formula  space group  system  theory  result
NbCoAl  Pnma  -  r2SCAN  formation energy from the elements -0.31 eV atom⁻¹
WAs₂ (tungsten diarsenide)  C2/m  point defect N_{As} (6-fold site), site fraction 1/24  PET-MAD-S 1.6 (machine-learned potential)  ΔE_sub 1.15 eV